Calculated properties

According to a mean-field microkinetic model on rev-vdW-DF2 (worse than guessing on published processes), thermal ALD of CoSi on Co/Si-terminated CoSi(100) from CoH(PF3)4, then SiHCl3, then H2 (doses: 10 Pa for 2 s then 100 Pa for 10 s then 100 Pa for 10 s, with 5 s purges) (remark: this model missed its lab check; growth from the precursor alone may be false; some by-products' volatility is assumed; no growth of CoSi; that may be false, as this functional puts deposition too far uphill; not yet steady) has a net Si growth per cycle at 100 °C of 0.019 atoms/nm².
At the level of a mean-field microkinetic model on RPBE//rev-vdW-DF2 (worse than guessing on published processes), thermal ALD of TiSi on Si-terminated TiSi(210) (axes b < c < a) from Ti(N(CH3)2)3Cp, then SiH3CH3 (doses: 10 Pa for 2 s then 100 Pa for 10 s, with 5 s purges) (remark: this model missed its lab check; the model has no sink for the precursor's carbon, so any that stays limits growth; no growth of TiSi, with solid C favoured; that may be false, as this functional puts deposition too far uphill; not yet steady) shows a net Si growth per cycle at 100 °C of 0.00 atoms/nm² and a net Ti growth per cycle at 100 °C of 0.00 atoms/nm².